crystal, space group, system, theory, remark, result
Ti3Ta2Ge3, P63/mcm, "neutral Ge vacancy, 32-atom cell", mBEEF, -, density of states within about 0.4 eV of the Fermi energy 0.677 states/eV per atom
monoclinic RbK2TlCl4, P2/m, "S substituting for Cl (next to 3 K, 1 Rb and 2 Tl), 1 in 16", r2SCAN meta-GGA, -, substitution energy 3.07 eV
MgHgZnS3, P3m1, "neutral Zn vacancy (site 2 of 2), 48-atom cell", r²SCAN+D3(BJ), "doubtful: the moment doesn't fit the electron count, so bands are partly filled on this k-mesh", calculated maximum gap around the Fermi energy 1.337 eV; calculated ε(lowest unoccupied) − ε(highest occupied) 0.000 eV
monoclinic SrYAuSe3, P2_1/m, -, SCAN, doubtful: it includes the strain energy of another functional's geometry, E_f -1.68 eV atom⁻¹
Cu4Al3, R-3, -, DFT (PBEsol), -, K_0 138 GPa
monoclinic NiAg2CuO4, P2/m, "neutral missing Ni atom, 32-atom cell, from the pure elements", r2SCAN meta-GGA, -, ΔE_f 4.34 eV
tetragonal Mg3Pt12Ge, P4/mmm, "Cu substituting for Mg (site 1 of 2), 1 in 6", r2SCAN meta-GGA, -, density of states within about 0.4 eV of the Fermi energy 0.673 states/eV per atom
Cs2GeAs2, Ibam, "Te substituting for As, 1 in 12", HSE06 hybrid DFT, -, "unit-cell parameter a 7.757 Å; b 14.76 Å; lattice constant c 6.713 Å; ⟨d_NN⟩ (dopant site, 2-fold coordination) 2.887 Å; per-atom volume change ΔV/V_0 1.918 %"
orthorhombic Ba2Sn2S3O3, Fmmm, -, r2SCAN meta-GGA, -, D_calc 5.553 g/cc; mean nearest-neighbour (NN) spacing 2.431 Å; unit-cell parameter a 8.236 Å; b 9.374 Å; lattice constant c 10.17 Å; mean bond length at the O site for 2-fold coordination 2.090 Å
orthorhombic YInN2, Pmmm, -, DFT (PBEsol), -, V/N 13.4 Å3/atom
trigonal ZrNbCAs, P-3m1, "neutral As-on-C antisite (next to 6 Nb), 32-atom cell", HISS, -, density of states within about 0.4 eV of the Fermi energy 0.211 states/eV per atom
trigonal Ag2CrO2, P-3m1, -, HSE12s, -, magnetic moment per atom 0.57 μB/atom
trigonal CsTiO6I, P312, "neutral Cs interstitial, 27-atom cell, from the pure elements", SevenNet-l3i5 (machine-learned potential), -, ΔE_f -1.59 eV
monoclinic Ti2Sn3S4Se6, Cm, -, HSE06+D3(BJ), -, calculated minimum direct band gap 1.233 eV
tetragonal Ca2Pt3AgGe4, P-4m2, -, HSE06 hybrid DFT, -, density of states within about 0.4 eV of the Fermi energy 0.352 states/eV per atom
Ta2Si, I4/mcm, "Pd substituting for Si, 1 in 8", HSE12, -, density of states within about 0.4 eV of the Fermi energy 0.390 states/eV per atom
AgZn2BO4, I-42m, -, r2SCAN meta-GGA, -, electron effective mass m* 0.30 m0
CaPdAuAg, I-4m2, -, HISS, -, density of states within about 0.2 eV of the Fermi energy 0.213 states/eV per atom; average v_F 10.87 10⁵ m/s
triclinic Ge8SnSe7, P1, far pair, r²SCAN+rVV10, doubtful, pair association energy (negative favors association) -0.211 eV
cubic HfB12, Fm-3m, -, r2SCAN meta-GGA, -, V/N 7.7 Å3/atom
hexagonal YAlCO, P6_3mc, "(11-20) surface plane, 5.1 Å film", r²SCAN+D3(BJ), -, CBM depth below vacuum 2.59 eV
monoclinic LaCoC2, Cc, "(010) surface plane, 13.5 Å film", WC, -, valence band maximum below the vacuum level 2.96 eV
CmPd3, -, "(111) film, about 7 Å thick", HISS, not the ground state, magnetic moment per atom 1.80 μB/atom
tetragonal Ga3Al2N2P3, I-4m2, -, MACE-MPA-0 (machine-learned potential), -, K_0 102 GPa
cubic DyPd2In, Fm-3m, "(110) surface plane, 4.7 Å film", PBEsol+SOC, -, magnetic moment per atom 1.13 μB/atom
orthorhombic Nb14WPt, Cmmm, "neutral C interstitial, 32-atom cell", DFT (PBEsol), -, density of states within about 0.4 eV of the Fermi energy 0.895 states/eV per atom
VCo2Ga, Fm-3m, "(110) surface, 8.0 Å film", DFT (PBEsol), -, magnetic moment per atom 0.01 μB/atom
monoclinic PtPd5, C2/m, "(100) surface plane, 6.7 Å film", EAM (force field), -, specific surface energy 1.63 J/m^2
rhombohedral BaGdO2, R-3m, "(11-20) surface plane, 7.1 Å film", SevenNet-l3i5 (machine-learned potential), -, specific surface energy 0.49 J/m^2
monoclinic Mg6PSe5, Cm, close pair, PET-OMat-S (machine-learned potential), -, pair association energy (negative favors association) -0.542 eV
rhombohedral Cs3Rb2AuBiSb, R3m, -, DFT-LDA, -, E_f -0.55 eV atom⁻¹
orthorhombic Rb2SbF5, Cmcm, "(001) surface plane, 13.6 Å film", DFT (PBEsol), -, CBM depth below vacuum 1.62 eV